1. Ga1 Hg2 Na1 Te4 (I4̄2m): r2SCAN+rVV10 formation energy -0.41 eV per atom
2. Ge1 Mn1 O4 (I4₁md), (100) slab: HSE06, as a correction to r2SCAN+rVV10 ionisation energy by HSE06 9.02 eV, electron affinity by HSE06 at the most stable face 6.52 eV
3. Co2 In1 Sm1 (Pmma): r²SCAN (remark: 4f levels left out) calculated band gap 0.00 eV
4. B36 Ca1 V17 (P6/mmm): r²SCAN net magnetic moment 0.00 μB per atom
5. Y2TcO5 (I4/m): r²SCAN density 5.70 g/cm³, energy above competing phases 89 meV/atom, cohesive energy 6.60 eV/atom
6. wurtzite MgSe (P63mc): r²SCAN shear modulus 17 GPa, Young's modulus 47 GPa
7. HgZnTe2 (I-42d): r2SCAN+rVV10 bulk modulus 48 GPa
8. Cu2V2O7 (Fdd2): r²SCAN bulk modulus 81 GPa [measured: Cu2V2O7 (phase not stated): bulk modulus = 64 GPa]
9. brannerite-type copper(II) metavanadate (C2/m), (201) slab: r2SCAN+U+rVV10 surface energy 0.70 J/m²
10. Cl4 Cu1 O2 U1 (P1̄): r²SCAN calculated band gap 0.90 eV
11. Al1 Sc3 (Pm3̄m), element: Al: r²SCAN surface energy of the lowest termination of the easiest face 1.25 J/m²
12. As1 Hf1 Na1 O5 (Pna2₁): HSE06 calculated least direct gap 5.48 eV, calculated band gap with spin-orbit coupling 5.48 eV